Calculations on Hf₂Ba₃O₇ (I4/mmm) with DFT-r2SCAN yield a modulus of rigidity (G) of 75 GPa and an E of 189 GPa. Calculations on CoCaSi₂O₆ pyroxene with Boltzmann equation in the hybrid HSE06 yield a coherence fraction κC/κL at 300 K (HSE06, BTE) of 9.12 % and a HSE06-BTE average phonon linewidth normalized by frequency at 300 K of 1.69 %. With DFT-HSE06, we obtain for CaScO₄B (Pnma) a phonon thermal conductivity κph at 300 K in the best heat-conducting direction, calculated with HSE06 of 4.17 W/mK. With Boltzmann equation in r2SCAN, we obtain for Al2WO6 (P42/mnm) a relative coherence contribution to the lattice thermal conductivity at 300 K (BTE, r2SCAN) of 4.23 %, a max/min LTC anisotropy at 300 K (DFT-r2SCAN + BTE) of 1.18, a lattice thermal conductivity along the least conductive direction at 300 K (r2SCAN) of 12.3 W/mK, an average frequency-normalised phonon linewidth at 300 K (Boltzmann transport, r2SCAN) of 1.47 % and a lattice thermal conductivity (κxx + κyy + κzz)/3 at 300 K (r2SCAN, BTE) of 13.80 W/mK. Calculations on ZnNi₆Y₁₂(100) surface (Im3̄) with DFT-r2SCAN yield a workfunction of 3.10 eV. With r2SCAN+D4, with independent particles, we obtain for 1T-PtSe₂ an extinction coefficient k of the film at 248 nm of 1.18 and a real part of the film's complex refractive index at 248 nm of 1.99. With DFT-r2SCAN, we obtain for Fe₁₇Gd₂C₃(0001) surface (R3̄m) a γ_surf of 2.22 J/m². Calculations on Zn₂Ag₃SbO₆(112̄3) surface (R3̄c) with DFT-r2SCAN (remark: may be polar) yield a γ_surf of 1.04 J/m². With DFT-r2SCAN, we obtain for Ti₃CdN₂ (P6₃/mmc) a density of 6.19 g cm⁻³, a signed distance to the hull of all other phases (positive above) of 20 meV per atom, a cohesive energy of the solid of 5.50 eV/atom and a total density of states (TDOS) at EF of 0.29 per eV per atom. Calculations on TiThO₄ (I4₁/amd) with HSE06, with a core hole yield a spread of O 1s binding energies across sites (HSE06) of 0.00 eV. Calculations on Hg₅IrY₆ (Immm) with Eliashberg theory (on r2SCAN's linear response, with PBEsol's spin-orbit correction) yield a Sommerfeld coefficient γ (r2SCAN, SOC-corrected where applicable) of 26.89 mJ/(mol K²), a Tc (anisotropic Eliashberg, r2SCAN, any SOC correction included) of 1.2 K, an electron-phonon coupling constant λ of 0.61, a superconducting critical temperature Tc from the isotropic Eliashberg equations of 1.2 K, an intrinsic London penetration depth of 76 nm and a ξ_clean (r²SCAN, incl. spin-orbit coupling correction, if any) of 296 nm. Calculations on RuMoNb₆(011̄8) surface (R3̄m) with r2SCAN+rVV10 yield a workfunction of 4.53 eV.